First-principles data

A 2D sheet of In$_{6}$Se$_{5}$S (+1% uniaxial strain along the shortest lattice vector) was studied in PBE+D3(BJ) (remark: doubtful), where its direction-averaged hole mass m$_{h}$ (harmonic mean) equals 8.846 m_e.
YIn$_{3}$N$_{4}$ in C2/m was studied in PBEsol (remark: doubtful: the gap is so narrow that the bands may be inverted), where its direction-averaged hole mass m$_{h}$ (harmonic mean) equals 0.512 m_e.
Mg2SnGeO6 in R3 (+2% uniaxial strain along [11-20]) was studied in r²SCAN+rVV10 (remark: doubtful), where its direction-averaged hole mass m$_{h}$ (harmonic mean) equals 1.897 m_e.
Ba$_{2}$SrTi$_{3}$O$_{9}$ in Cm ((001) in-plane biaxial strain of -1%) was studied in PBE (remark: doubtful), where its direction-averaged hole mass m$_{h}$ (harmonic mean) equals 1.445 m_e.
SnSiO4 in C2 (+1.6% uniaxial strain along [010]) was studied in PBEsol (remark: doubtful), where its direction-averaged hole mass m$_{h}$ (harmonic mean) equals 6.914 m_e.
HfGeSi$_{4}$N$_{8}$ in I$\bar{4}$ was studied in PBE (remark: doubtful), where its direction-averaged hole mass m$_{h}$ (harmonic mean) equals 2.311 m_e.
ordered Mo$_{0.5}$W$_{0.5}$S$_{0.5}$Se$_{1.5}$ in P3m1 (uniaxial strain ∥ [0001]: +1.5%) was studied in GLLB-SC (remark: doubtful), where its direction-averaged hole mass m$_{h}$ (harmonic mean) equals 0.984 m_e.
MgPb$_{3}$Cd$_{2}$O$_{6}$ in P4mm (3 GPa) was studied in LDA, where its direction-averaged hole mass m$_{h}$ (harmonic mean) equals 1.062 m_e.
Within LDA, ordered W$_{0.5}$Mo$_{0.5}$O$_{3}$ in P4cc (remark: doubtful) is found to have a direction-averaged hole mass m$_{h}$ (harmonic mean) of 1.394 m_e.
cubic strontium stannate in Pm$\bar{3}$m was studied in PBE (remark: doubtful), where its direction-averaged hole mass m$_{h}$ (harmonic mean) equals 1.015 m_e.
Within LDA, Na4TiSiF12 in R-3m (remark: doubtful) is found to have a direction-averaged hole mass m$_{h}$ (harmonic mean) of 3.339 m_e.
Pb2GaNbO6 in Amm2 was studied in AM05, where its direction-averaged hole mass m$_{h}$ (harmonic mean) equals 0.562 m_e.
ordered Ga$_{0.5}$Al$_{0.5}$BN$_{2}$ in P3m1 ((0001) in-plane biaxial strain of +1.5%) was studied in PBEsol, where its direction-averaged hole mass m$_{h}$ (harmonic mean) equals 1.079 m_e, its energy difference ΔE with respect to the unstrained lattice equals 6.294 meV atom⁻¹ and its average of the two in-plane principal stresses (tension taken as positive) equals 8.072 GPa.
Within PBEsol, La$_{2}$PbHfO$_{6}$ in R$\bar{3}$ (3 GPa) is found to have a direction-averaged hole mass m$_{h}$ (harmonic mean) of 0.866 m_e.
GeSiN$_{2}$O in Cm (ε = +3% along [010], all other strain components zero) was studied in PBE, where its direction-averaged hole mass m$_{h}$ (harmonic mean) equals 2.302 m_e and its longitudinal stress in uniaxial tension (+) or compression (−) equals 7.119 GPa.
Al$_{3}$B$_{5}$N$_{8}$ in Pmm2 was studied in LDA (remark: doubtful), where its direction-averaged hole mass m$_{h}$ (harmonic mean) equals 1.126 m_e.